Calculated properties

Within r2SCAN+rVV10, the reaction [C5H4N]* + Ru(tmm)(CO)3 → [C5H4N]Ru(tmm)(CO)2* + CO (Ru(tmm)(CO)3 = tricarbonyl(trimethylenemethane)ruthenium) at a full inhibitor layer of pyridine (bound by pyridine → C5H4N* + ½ H2; 4.7 per nm²) on clean (110) surface of tungsten (1.48 nm² supercell) (remark: not checked against measurements; from a constrained structure, not a true saddle; other bonds change too) is found to have a TS energy relative to separated reactants of 2.52 eV and an Ea from the adsorbed state of 3.02 eV. Within rev-vdW-DF2//r2SCAN+rVV10, the reaction Mo(CO)6 → Mo(CO)5* + CO at a full inhibitor layer of 1,3-dimethylimidazol-2-ylidene (bound by IMe + H* → C5H9N2*; 0.7 per nm²) on amorphous SiO2 surface bearing 4.1 OH groups per nm² (1.45 nm² supercell) (remark: not checked against measurements; an unconfirmed saddle; one patch of a glass that a learned potential made; the slab has a lower form) is found to have a TS energy relative to separated reactants of 0.58 eV, an Ea from the adsorbed state of 1.10 eV and an increase in TS energy caused by the inhibitor, relative to the uninhibited surface, each at its best site of 0.06 eV. The reaction HfCl4 → HfCl3* + Cl* on amorphous Al2O3 surface bearing 7.2 OH groups per nm² (1.11 nm² supercell) was studied in optB88-vdW//r2SCAN+rVV10 (remark: r2SCAN+rVV10 missed its lab check on barriers; one patch of a glass that a learned potential made; other bonds change too; the slab has a lower form), where its TS energy relative to separated reactants equals -2.25 eV. The reaction [C5H7O2]* + RuCp2 → C5H5* + [C5H7O2]Ru(C5H5)* (RuCp2 = bis(cyclopentadienyl)ruthenium) at a full inhibitor layer of acetylacetone (enol) (bound by Hacac → C5H7O2* + ½ H2; 3.4 per nm²), less one molecule per cell, on clean TiN(100) surface (1.78 nm² supercell) was studied in r2SCAN+rVV10 (remark: not checked against measurements; from a constrained structure, not a true saddle), where its TS energy relative to separated reactants equals 4.53 eV and its Ea from the adsorbed state equals 5.10 eV. The reaction [C4H9S]* + RuCpEt(CO)2 → Et* + [C4H9S]Ru(C5H5)(CO)2 (RuCpEt(CO)2 = dicarbonyl(cyclopentadienyl)(ethyl)ruthenium) at a full inhibitor layer of butanethiol (bound by BuSH → C4H9S* + ½ H2; 5.7 per nm²) on clean (0001) surface of ruthenium (1.57 nm² supercell) was studied in optB88-vdW//r2SCAN+rVV10 (remark: not checked against measurements; from a constrained structure, not a true saddle), where its TS energy relative to separated reactants equals 5.52 eV and its Ea from the adsorbed state equals 6.02 eV. Within optB88-vdW//r2SCAN+rVV10, the reaction N-H* + MoCl5 → N-MoCl4* + HCl at a full inhibitor layer of hexafluoroacetylacetone (enol) (bound by Hhfac + NH2* → C5HO2F6* + NH3; 1.7 per nm²), less one molecule per cell, on amorphous Si3N4 with 4.3 NH2 and 4.3 NH per nm² (1.16 nm² cell) (remark: not checked against measurements; its edge-sharing tetrahedra may be unusually reactive; one patch of a glass that a learned potential made; the slab has a lower form) is found to have a TS energy relative to separated reactants of -0.23 eV, an Ea from the adsorbed state of 1.10 eV, an increase in TS energy caused by the inhibitor, relative to the uninhibited surface, each at its best site of 0.79 eV, a ΔE_rxn (separated reactants → adsorbed products) of -0.70 eV and a ΔE_rxn (separated reactants → separated products) of -0.50 eV. Within optB88-vdW//r2SCAN+rVV10, the reaction RuCp2 → C10H9Ru* + H* (by C-H scission; RuCp2 = bis(cyclopentadienyl)ruthenium) at a full inhibitor layer of ethanol (bound by EtOH → C2H5O* + ½ H2; 4.7 per nm²), less one molecule per cell, on bare Cu(111) (1.48 nm² cell) (remark: not checked against measurements; an unconfirmed saddle; the inhibitors move aside, over an unknown barrier) is found to have a TS energy relative to separated reactants of 1.12 eV, an Ea from the adsorbed state of 1.89 eV and an increase in TS energy caused by the inhibitor, relative to the uninhibited surface, each at its best site of 0.72 eV. The reaction O-[C3H9Si]* + MoCl5 → O-MoCl4* + [C3H9Si]Cl at a full inhibitor layer of (dimethylamino)trimethylsilane (bound by SiMe3(NMe2) + H* → SiC3H9* + C2H7N; 2.5 per nm²) on amorphous HfO2 surface bearing 6.7 OH groups per nm² (1.19 nm² supercell) was studied in r2SCAN+rVV10 (remark: not checked against measurements; an unconfirmed saddle; one patch of a glass that a learned potential made; other bonds change too), where its TS energy relative to separated reactants equals 0.71 eV and its Ea from the adsorbed state equals 1.45 eV.